DFT results

We ran ωB97M-V//r2SCAN+rVV10 on the reaction Hf* + F* + CH3SH(g) → Hf(SCH3)* + HF(g) at a top Hf atom (originally bonded to 6 F; already out on the surface, 6.3 Å from its lattice site) on fluorinated (-111) surface of monoclinic HfO2 with 18.3 F atoms per nm² (in a rebuilt form of the surface, 1.31 nm² cell) (remark: not checked against measurements; the surface has many rebuilt forms, and lower ones may exist; the surface is metastable, as it has a lower form) and found that its ligand uptake energy (negative = exothermic) is 0.93 eV.
We ran PBEsol on rescaled r2SCAN geometries on decohesion between adjacent (111) planes in zinc selenide (ZnSe) (space group F-43m, #216) (cut between atomic planes 2.45 Å apart, with Zn outermost on one side and Se on the other) (remark: not checked against measurements; may be of another magnetic state) and found that its ideal cleavage strength (rigid separation, estimated at the opening where the r2SCAN stress peaks) is 13.5 GPa.
We ran HSE06 on Mo on Ge's site in diamond-cubic Ge (space group Fd-3m) (in its lowest form at each charge) (remark: the spin is unsure) and found that its ΔV_rel (q = -1, EF = EV) is 4.1 Å3, its ΔV_rel (q = -1, EF = EC) is -4.0 Å3, its lower bound over defect orientations of the formation energy change per unit tensile biaxial strain in the (001) plane, charge -1, Fermi level at VBM is -32 meV/%, its upper bound over defect orientations of the formation energy change per unit tensile biaxial strain in the (001) plane, charge -1, Fermi level at VBM is -9 meV/%, its dE_f/dε for uniaxial stress ∥ [110] (ε > 0 in tension, q = -1, EF = E_VBM, min. over orientations) is -16 meV/% and its maximum strain derivative of the defect formation energy over orientations, uniaxial tension along [110], charge state -1, Fermi level at the VBM is -4 meV/%.
We ran r2SCAN-D4//ωB97X-D3(BJ) on an intermediate complex in the gas-phase insertion reaction of CoCl2 with SiF2 forming Co(SiClF2)Cl (quartet, with both the old and the new bonds) (remark: not checked against measurements) and found that its enthalpy change from the free reactants at 298 K is -109.1 kJ/mol.
When C at a vacancy trap site in osmium (Os) (space group P6_3/mmc, #194) (C next to 5 Os) is calculated with r2SCAN (remark: rough, from a coarse k-mesh), the relaxation volume is 1.4 Å3.
We ran LAK on r2SCAN geometries on an O atom (bonded to 2 In and 2 Zn; 3.85 Å from the defect) at an O vacancy (charge +2; the missing O was bonded to 3 In and 1 Zn; nearest metals In at 2.0 Å, Zn at 2.3 Å, In at 2.4 Å, In at 2.7 Å and In at 3.5 Å) in In-Zn-O in the amorphous phase (In:Zn at. ratio 1:3) (remark: such values missed their lab check; a learned potential made the glass; includes a lasting rearrangement of the glass) and found that its ¹⁷O quadrupolar coupling constant C_Q is 1.53 MHz.
We ran HSE06 on Zn_Sn in tetragonal rutile tin dioxide (charge +1, spin 3/2, about Cs symmetry, nucleus: Sn with 6 O at 2.03 to 2.07 Å, 4.71 Å from the atom with the most spin, mean of 2 alike) (remark: a lower, rearranged state exists; the isotropic part lacks core polarization) and found that its smallest-magnitude ¹¹⁹Sn A-tensor principal component is 7.09 MHz, its principal ¹¹⁹Sn hyperfine coupling constant of intermediate magnitude is 7.31 MHz and its principal ¹¹⁹Sn hyperfine coupling constant of largest magnitude is 7.54 MHz.
We ran r2SCAN with semicore states on a Ga atom (bonded to 4 O at 1.84 to 1.88 Å) in amorphous In-Ga-Zn oxide (In:Ga:Zn = 1:4:1) (defect-free, quenched sample 6) (remark: such values missed their lab check; a learned potential made the glass) and found that its ⁷¹Ga QCC (C_Q) is -10.3 MHz.